When an O atom (neighbours Ga at 1.80 Å (which has 3 O), Ga at 1.88 Å (5 O), Zn at 2.05 Å (4 O); 1.83 Å from the defect) at an O vacancy (charge +1; the missing O was bonded to 1 In, 1 Ga and 1 Zn; nearest metals Zn at 2.1 Å, In at 2.4 Å, Ga at 2.4 Å, Ga at 2.6 Å and Zn at 3.2 Å) in amorphous mixed oxide of indium, gallium and zinc in the atomic proportions 3:2:1 is calculated with DFT-r2SCAN (remark: not checked against measurements; a learned potential made the glass; this form is never the stable one in HSE06), the isotropic ¹⁷O hyperfine constant a_iso is -39.3 MHz, the principal ¹⁷O HFCC (smallest in magnitude) is -26.3 MHz, the principal value of A(¹⁷O) with the second-largest magnitude is -26.5 MHz and the principal value of A(¹⁷O) with the largest magnitude is -64.9 MHz.
When the MoSi₂(101̄1) surface reaction SiBr₃I* → SiBr₃* + I* (hexagonal crystal structure, Si-terminated slab) is calculated with RPBE//rev-vdW-DF2 (remark: not checked against measurements; the surface itself rearranges), the ΔEr (each adsorbed species calculated separately) is -0.50 eV.
We ran DFT-r2SCAN on an La atom dissolved interstitially in amorphous SiBCN with 8% H content (charge state q = +3, lowest-energy site per supercell, averaged over supercells) (remark: this method missed its lab check; the glass is a bond-switching model; the guest binds to a flaw of the glass in some cells) and found that its shortest interatomic distance from La is 2.39 angstrom.
We ran DFT-HSE06 on O_i near the a-HfO₂/a-InGaZn₄O₇ interface (at a depth of 4.3 Å in amorphous HfO₂ from interface 1, bonded to 2 Hf + 1 O for q = +2 and to 3 Hf for q = -2) (remark: one site in one model; this method missed its lab check) and found that its isotropic part of the 17O hyperfine tensor at the atom with the largest spin, charge state -1 is -54.9 MHz.